DFT results

Ti–ring bond cleavage on Al-terminated Al3Ti(110) (Ti(cyclo[CCHCHCHCHCH])* → Ti* + cyclo[CCHCHCHCHCH]*)
functional: RPBE//rev-vdW-DF2
remark: the saddle has no imaginary mode on a rigid slab; the program warned about an electronic state
transition-state energy relative to the adsorbed reactant: 1.62 eV

CH3CH2CH* decomposition to CH3CH2C* + H* over Mo/N-terminated β-Mo2N(001)
functional: optB88-vdW//rev-vdW-DF2
remark: the same calculation in rev-vdW-DF2 missed its lab check
transition-state energy relative to the adsorbed reactant: 0.05 eV

loss of one H from SiHOC(CF3)(CHC(CF3)(O))* to form SiOC(CF3)(CHC(CF3)(O))* and H* on iridium (111)
functional: r2SCAN+rVV10//rev-vdW-DF2
remark: the same calculation in rev-vdW-DF2 missed its lab check
transition-state energy relative to the adsorbed reactant: 0.31 eV

the reaction cyclo[C(CC)CHCHC(CO)CHCH]* → cyclo[C(CC)CHCHCCHCH]* + CO* on Ru(10-11)
functional: RPBE//rev-vdW-DF2
transition-state energy relative to the adsorbed reactant: 0.58 eV

surface reaction SiHN(C(CH3)(NCH(CH3)2))(CH(CH3)2)(ads) → iPr-amd(ads) + SiH(ads) on Co(0001), iPr-amd: N,N'-diisopropylacetamidinate
functional: r2SCAN+rVV10//rev-vdW-DF2
remark: the same calculation in rev-vdW-DF2 missed its lab check; its magnetic state may differ from rev-vdW-DF2's
transition-state energy relative to the adsorbed reactant: 0.34 eV

CH2CC* → CH2* + C2* on Si-terminated RhSi(011) (MnP type, lattice parameters b < a < c)
functional: RPBE//rev-vdW-DF2
transition-state energy relative to the adsorbed reactant: 1.26 eV

the reaction Al(dmap)(CH3)* → Al(dmap)* + CH3* on Ni(111), dmap: 1-dimethylamino-2-propoxide
functional: r2SCAN+rVV10//rev-vdW-DF2
remark: the same calculation in rev-vdW-DF2 missed its lab check
transition-state energy relative to the adsorbed reactant: 0.45 eV

reaction Ni(acac)2* → Ni(acac)* + acac* on Ni/Si-terminated NiSi(111), acac: acetylacetonate
functional: rev-vdW-DF2
remark: this method missed its lab check; an adsorbed state has a lower form, perhaps behind a barrier; DFT didn't follow the whole path
transition-state energy relative to the adsorbed reactant: 0.05 eV